First-principles data

Li2ScTaS4 [P2/m] was studied in PET-OMAD-S (machine-learned potential) (remark: without LO-TO splitting), where its ω_max(Γ) equals 383 cm-1.

Within PET-OMat-S (machine-learned potential), Na2VF6 [C2/m] (remark: without LO-TO splitting) is found to have an ω_max(Γ) of 588 cm-1.